{"compound": "Ge", "system": "complex formed by a substitutional indium dopant and a substitutional antimony dopant, at the measured lattice, charge 0, atom: Sb with 3 Ge at 2.60 Å and 1 In at 2.74 Å, part of the defect", "method": "PBEsol ΔSCF on r2SCAN geometries", "remark": "such values missed their lab check, which had only other elements; one k-point can split like atoms by about 0.3 eV", "ΔEB(Sb 3d) relative to Sb_Ge (q = +1) [eV]": -0.50}